triclinic TaNbO5 [P1] by SevenNet-0+D3(BJ) (machine-learned potential) -> energy relative to the composition-weighted average of Ta2O5 and Nb2O5 in their Cm forms 1.943 meV per atom